Calculated properties

## ruthenium (space group P6$_{3}$/mmc, No. 194), [$\bar{1}$2$\bar{1}$0]-oriented step edge, as found on vicinal surfaces inclined toward (0001), on the (10$\bar{1}$1) face, (20$\bar{2}$3) vicinal slab, no reconstruction, step height 1 layer, terrace width 10.8 Å, short first interlayer spacing on the terrace, lowest-energy step-edge termination (PBEsol), minimum coordination number 7 at Ru
RPBE on rescaled PBEsol geometries results
remark: the same calculation in r2SCAN+rVV10 missed its lab check; depends on the convention for the terraces' area, here their perpendicular projection
energy to form one repeat length of step edge: 309 meV
step energy per unit length: 113.3 meV/Å

## amorphous indium gallium oxide with an atomic In:Ga ratio of 1:1, O atom (bonded to 3 In and 1 Ga at 2.03 to 2.18 Å), defect-free quenched configuration #4
r2SCAN with semicore states results
remark: such values missed their lab check; a learned potential made the glass
¹⁷O C_Q: 2.10 MHz

## amorphous In-Ga oxide (In:Ga = 3:1), O atom (bonded to 3 In; 3.70 Å from the defect) at interstitial H (charge -1; as H on metal; nearest metals In at 1.8 Å, In at 2.0 Å, Ga at 2.4 Å, In at 2.9 Å and In at 3.5 Å)
DFT (r2SCAN) results
remark: such values missed their lab check; a learned potential made the glass; usually not the lowest form at this charge; includes a lasting rearrangement of the glass
¹⁷O C_Q: 6.07 MHz
η$_{Q}$: 0.08

## amorphous MgSiO3, reaction Si-O + H2O → Si-OH + H-O of one molecule with one Si-O bond, at one 1.71 Å bond picked for a low product, with the attacked Si bonded to 4 O, and the leaving O to 2 Si and 1 Mg at angles of 112° and 112° to the bond
r2SCAN on r2SCAN+rVV10 geometries results
remark: barely checked against measurements; a learned potential made the glass; other bonds change too; probably about 0.2 eV too low, to judge by coupled cluster on molecules; the search is unsure in glasses with a metal; counted from a lower form of the glass
saddle-point energy (isolated molecule + pristine glass taken as zero): 2.18 eV